Calculated properties

## B2 NaCl [Pm-3m]
GGA-PBEsol results
m_e*: 0.36 mₑ

## ordered W0.5Mo0.5O3 [P4cc], under uniaxial strain of -0.75% in the [001] direction
AM05 results
m_e*: 0.22 mₑ

## Ge3Si11 [R3m], -0.5% uniaxial strain along [0001]
GGA-PBEsol results
remark: doubtful: the gap is so narrow that the bands may be inverted
m_e*: 0.28 mₑ

## CdHgZr2S6 [R32], -0.8% biaxial strain in the (0001) plane
GGA-PBEsol results
m_e*: 0.39 mₑ

## AgNO2 [Imm2]
rev-vdW-DF2 results
m_e*: 1.59 mₑ

## Cd6Se5Te [Cm]
GGA-PBEsol results
m_e*: 0.07 mₑ

## SrAl2TiO6 [R32], at 7.5 GPa
rSCAN results
remark: doubtful
m_e*: 3.05 mₑ

## Pb2SnTiO6 [R3m]
WC results
m_e*: 0.35 mₑ

## ordered Ge0.25Si0.75O2 [C2], under biaxial strain of +1% in the (001) plane
rev-vdW-DF2 results
m_e*: 0.58 mₑ

## BiVC2 [P63mc]
r2SCAN+D3(BJ) results
remark: doubtful: the gap is so narrow that the bands may be inverted
m_e*: 0.75 mₑ

## β-SiBr4, under biaxial strain of +1.5% in the (100) plane
rev-vdW-DF2 results
m_e*: 0.62 mₑ

## GeSi2O6 [C222], pressure: 3 GPa
GGA-PBE results
m_e*: 0.55 mₑ

## YScInN3 [P3m1]
AM05 results
m_e*: 0.47 mₑ

## LaBiAl2O6 [I-42m]
revPBE results
m_e*: 0.32 mₑ

## CrF3 [R-3c]
WC results
remark: doubtful
m_e*: 3.46 mₑ

## ZnHgBr4, sheet, +2.4% biaxial strain in its plane
SCAN results
m_e*: 0.47 mₑ

## LaLuAl2O6 [I-42m]
PBE+D3(BJ) results
m_e*: 0.75 mₑ

## ZrHfO4 [P4/mmm]
DFT-LDA results
m_e*: 0.81 mₑ

## CuGaSiO4 [I212121], at 3 GPa
optB88-vdW results
m_e*: 0.48 mₑ

## ordered Sn0.125Ge0.125Si0.75O2 [C2], under biaxial strain of +1% in the (010) plane
GGA-PBEsol results
m_e*: 0.81 mₑ

## lithium niobite (LiNbO2), +3% biaxial strain in (0001), no Poisson relaxation
DFT-LDA results
remark: doubtful
m_e*: 1.53 mₑ

## H2HfWO6 [R-3]
GGA-PBEsol results
m_e*: 0.62 mₑ

## ordered AlTe0.25Se0.25S0.5 [P3m1]
DFT-LDA results
m_e*: 0.72 mₑ

## YGa3InN5 [Imm2]
GGA-PBE results
remark: doubtful
m_e*: 0.35 mₑ

## cubic diamond (C)
r2SCAN meta-GGA results
remark: doubtful: the result may have an error that comes from the set-up or the analysis
m_e*: 0.38 mₑ
measured: electron mass = 0.386 m_e (diamond, single crystal, conductivity, time-resolved cyclotron resonance)

## TiO2 [P42/nmc]
optB88-vdW results
m_e*: 0.75 mₑ
measured: TiO2 (anatase, I41/amd): electron mass = 1 m_e (approximate)

## Mg5Cd2O7 [I4/mmm], +3% biaxial strain in the (001) plane
GGA-PBE results
m_e*: 0.25 mₑ

## InGa2AlO6 [R3], -2% uniaxial strain along [11-20]
GGA-PBEsol results
m_e*: 0.25 mₑ

## Sr3P4 [Fdd2]
GGA-PBEsol results
remark: doubtful
m_e*: 0.74 mₑ

## LaYAl2O6 [P4/mmm]
LAK results
m_e*: 0.52 mₑ

## Sc4YInN6 [Pm]
r2SCAN meta-GGA results
m_e*: 0.31 mₑ

## α-Ga4GeO8 [C2/m]
GGA-PBE results
m_e*: 0.25 mₑ